Simulation summary

anti-ThCr2Si2-type BiGd2O2 by r2SCAN+rVV10 → largest atomic magnetic moment 6.84 μB, magnetization 0.00 T, abs(P(E_F)) 0.00 %, energetic preference for ferromagnetism over the lowest-lying alternative ordering -9 meV per magnetic atom
CaZnSi [P-6m2], (0001) surface by r2SCAN meta-GGA → E_surf 1.1 J/m2